Task: estimate the DFT (r2SCAN) result for diffusion of Al-site Sn via Al vacancies in θ-alumina (charge state -2) (remark: The r2SCAN search in the smaller supercell gave a path whose top lies 0.3 eV above this path's highest saddle in that same cell; this method missed its lab check).
Answer: [0 1 0] migration barrier 2.73 eV